DFT results

According to HSE06, a neutral Sn-on-Ir antisite defect (Sn_Ir) in Sc3Ir2Sn (P4/mmm) (24-atom cell, from the pure elements) (remark: doubtful: it includes the strain energy of another functional's geometry) has a formation energy of 2.0 eV. At the MS-B86bl level, a neutral He interstitial (He_i) in LiRuF6 (P312) (24-atom cell) shows a total magnetization of the cell of 9 Bohr magnetons and a maximum site-projected spin moment of 2.125 Bohr magnetons. At the PBEsol level, Cd4Hg3Te7 (R3m) shows a calculated HOMO-LUMO gap of 0.000 eV. According to PBEsol, V substituting for Ti (12-fold site) in Ti6MnP2 (P31m) (1 in 18) has a substitution energy E_sub of 0.1 eV. At the EV93 level, Bi substituting for Mg (site 2 of 2) in Mg3V2O8 (Cmce) (1 in 6) shows a total magnetization of the cell of 0.994 Bohr magnetons and a maximum site-projected spin moment of 0.480 Bohr magnetons. At the r2SCAN level, a (100)-oriented LaAg2SnGe surface (I4mm) (4.4 Å film) shows a surface formation energy of 1.0 J/m². At the r2SCAN level, Sn3CSi12 (Fmm2) shows a mass density of 3.526 g/cm3, a mean nearest-neighbour distance of 2.276 Å, a lattice parameter along the a axis of 7.785 Å, a lattice parameter b of 7.793 Å, a c-axis lattice parameter of 21.90 Å and a mean interatomic distance between carbon and its 4 nearest neighbouring atoms of 1.976 Å. According to PET-OMat-S (machine-learned potential), a neutral Ba vacancy in BaAgIn6 (P4/mmm) (32-atom cell, from the pure elements) has a formation energy of 2.7 eV. According to MACE-MPA-0 (machine-learned potential), Ba2SrSnO (P4/mmm) has an incompressibility of 42 GPa. According to HSE06, VZn2CdGa3 (C2/m) has a mean atomic volume of 17 A^3/atom. According to HSE06, Au substituting for Sn (Au_Sn) in L12 Pt3Sn (1 in 8) has a substitution energy E_sub of 2.5 eV. At the r2SCAN+rVV10 level, Ti2ZrNi4Si4 (Immm) shows an E_form of -0.9 eV per atom. At the r2SCANh level, Bi3As5Se12 (Pm) shows a calculated electronic band gap of 1.1 eV. At the HSE06 level, a neutral Hf vacancy defect (Vac_Hf) in HfZrAsP (P-6m2) (32-atom cell) shows an average DOS within approximately ±0.4 eV of the Fermi level of 0.304 states/eV per atom. According to PBEsol, Au5Ag2Al (Pbam) has a lattice parameter along the a axis of 5.604 Å, a lattice parameter b of 11.18 Å, a c-axis lattice parameter of 4.253 Å, a mass density of 15.30 g/cm3, a mean nearest-neighbour distance of 2.710 Å and a separation of the closest pair of atoms of 2.651 Å. At the HISS+SOC level, the (100) surface of InGa2P3 (C2) (11.8 Å film) (remark: doubtful: it includes the strain energy of another functional's geometry) shows a surface formation energy of 0.9 J/m². According to SevenNet-l3i5 (machine-learned potential), YAsO (Imm2) has an E_form of -2.3 eV per atom. According to rVV10, Fe substituting for Mo (Fe_Mo) (site 4 of 4) in ordered MoS1.5Te0.5 (Pmm2) (1 in 8) (remark: doubtful) has a total magnetization of the cell of 2.02 Bohr magnetons. At the r2SCAN level, Zr substituting for Hf (Zr_Hf) in Hf2TiNi (P4/mmm) (1 in 16) (remark: doubtful: the cells may differ in a second way, such as a distortion that only some of them made, so their differences needn't come from the stated change) shows a substitution energy E_sub of -0.4 eV. According to HSE06, Ti substituting for Cr (Ti_Cr) in CrPd3Au2 (P2/m) (1 in 4) has an average DOS within approximately ±0.4 eV of the Fermi level of 0.339 states/eV per atom, a degree of spin polarisation around EF of -4.26 %, a total magnetization of the cell of 3.522 Bohr magnetons and a maximum site-projected spin moment of 3.780 Bohr magnetons. According to MACE-MPA-0 (machine-learned potential), LaRhGeO (P4/nmm) has an E_form of -2.0 eV per atom. According to PBEsol, a neutral Mg-on-Sn antisite (site 3 of 4) in a sheet of MgSn4ZnO6 (36-atom cell) (remark: doubtful) has an ionisation energy of 5.1 eV. At the vdW-DF2 level, a neutral Mo vacancy defect (Vac_Mo) in Rb2MoBr5I (I4mm) (36-atom cell, from the pure elements) (remark: doubtful: it includes the strain energy of another functional's geometry) shows a formation energy of 3.7 eV. At the PBEsol level, Sr6SnGeO2 (Imm2) shows an E_form of -1.5 eV per atom.